DFT results

With r²SCAN+rVV10, we obtain for Zr2PS2 in R-3m a 4d orbital population per Zr atom (occupied states) of 2.8, a 3p orbital population per P atom (occupied states) of 3.9, a phosphorus 3p band centre (filled states only, Fermi level at zero) of -4.11 eV, a 3p orbital population per S atom (occupied states) of 4.5 and a sulfur 3p band centre (filled states only, Fermi level at zero) of -3.43 eV. With r2SCAN meta-GGA, we obtain for Y2Pd2In in Immm a 5p orbital population per In atom (occupied states) of 2.5 and an indium 5p band centre (filled states only, Fermi level at zero) of -2.25 eV. With r²SCAN+rVV10, we obtain for C16H18CdN12O2S2 in P-1 a 2p orbital population per N atom (occupied states) of 3.5, a band center ε_2p − E_VBM of occupied N states of -4.69 eV, a 1s orbital population per H atom (occupied states) of 0.6, a band center ε_1s − E_VBM of occupied H states of -7.14 eV, a 3p orbital population per S atom (occupied states) of 4.3 and a band center ε_3p − E_VBM of occupied S states of -2.19 eV. With r²SCAN+rVV10, we obtain for CsCe2US8 in P-1 a 5p orbital population per Cs atom (occupied states) of 6.0, a band center ε_5p − E_VBM of occupied Cs states of -7.57 eV, a 5d orbital population per Ce atom (occupied states) of 2.1, a 4f orbital population per Ce atom (occupied states) of 1.0, a band center ε_4f − E_VBM of occupied Ce states of -1.27 eV and a 6d orbital population per U atom (occupied states) of 2.7. Calculations on (NH4)2Ni(H2P2O7)2·2H2O in P-1 with r²SCAN+U+rVV10 yield a 2p orbital population per N atom (occupied states) of 4.2, a band center ε_2p − E_VBM of occupied N states of -6.97 eV, a 1s orbital population per H atom (occupied states) of 0.4, a band center ε_1s − E_VBM of occupied H states of -7.24 eV, a 3d orbital population per Ni atom (occupied states) of 8.2 and a band center ε_3d − E_VBM of occupied Ni states of -1.69 eV. With r2SCAN meta-GGA, we obtain for inverse perovskite Yb3PbO a 5d orbital population per Yb atom (occupied states) of 1.4, an ytterbium 5d band centre (filled states only, Fermi level at zero) of -3.50 eV, a 4f orbital population per Yb atom (occupied states) of 13.8, an ytterbium 4f band centre (filled states only, Fermi level at zero) of -0.28 eV, a 6s orbital population per Pb atom (occupied states) of 1.2 and a lead 6s band centre (filled states only, Fermi level at zero) of -9.12 eV. With r2SCAN meta-GGA, we obtain for Gd3Cu2Ge4 in C2/m a 5d orbital population per Gd atom (occupied states) of 2.2, a gadolinium 5d band centre (filled states only, Fermi level at zero) of -2.54 eV, a 4f orbital population per Gd atom (occupied states) of 7.0, a gadolinium 4f band centre (filled states only, Fermi level at zero) of -5.52 eV, a 3d orbital population per Cu atom (occupied states) of 9.7 and a copper 3d band centre (filled states only, Fermi level at zero) of -3.61 eV. Calculations on Cs4H2BrCl in P2/m with r²SCAN+rVV10 yield a 5p orbital population per Cs atom (occupied states) of 6.0, a band center ε_5p − E_VBM of occupied Cs states of -7.99 eV, a 1s orbital population per H atom (occupied states) of 1.6, a band center ε_1s − E_VBM of occupied H states of -0.13 eV, a 4p orbital population per Br atom (occupied states) of 5.8 and a band center ε_4p − E_VBM of occupied Br states of -2.07 eV.